compound, system, method, remark, Gibbs energy barrier at 80 °C (largest rise from the reactants or any minimum reached first) [kJ/mol], "log10 of the Eyring rate per bond in s⁻¹ (80 °C, 1 mol/L of etchant)"
"cleavage of the Si–C bond in Si(OH)₃-CH₃, a molecular model of low-k organosilicate glass, by aqueous HF", "with 6 extra explicit water molecules and 1 M etchant, via an associative route", ωB97M-V/SMD//B3LYP-D4, this method missed its lab check; the change with temperature is unreliable, 175.4, -13.1
the aqueous cleavage of the Ge-O bond of Ge(OGeH3)2(OH)-OGeH3 (a cluster model of GeO2) by OH⁻, "3 further explicit waters, etchant at 1 mol/L, associative path", ωB97M-V/SMD//B3LYP-D4, this method missed its lab check; the change with temperature is unreliable, 49.0, 5.6
the aqueous cleavage of the Sn-N bond of Sn(OH)3-NHSn(OH)3 (a cluster model of the oxidised surface of a nitride of Sn) by HF, "3 further explicit waters, etchant at 1 mol/L, a path on which the metal first binds the new group", ωB97M-V/SMD//B3LYP-D4, "this method missed its lab check; the change with temperature is unreliable; the metal has fewer neighbors than in many solids, so may react far more easily than its film; the metal may hold too few waters; ωB97M-V's barriers on metals are below measured ones; forms with a further bridge, which can be much lower, were left out", 70.1, 2.5
aqueous-phase scission of the aluminum–nitrogen bond in Al(NH₂)₂(NH₃)-NHAl(NH₂)₂(NH₃) (a molecular model for AlN) by the OH⁻ ion, "hydrolysis reaction, 3 additional explicit waters, etchant concentration 1 mol/L", ωB97M-V/SMD//B3LYP-D4, "this method missed its lab check; the change with temperature is unreliable; a structure keeps a stray imaginary mode; the metal has fewer neighbors than in many solids, so may react far more easily than its film; the metal may hold too few waters; ωB97M-V's barriers on metals are below measured ones; forms with a further bridge, which can be much lower, were left out", 36.8, 7.4